{"compound": "Sn2Co2Ge", "space_group": "P-3m1", "system": "in the Co2Al2Ge lattice", "method": "DFT (r2SCAN)", "average nearest-neighbour interatomic distance [Å]": 2.402, "average distance from the Sn site to its 11 nearest neighbors [Å]": 2.642}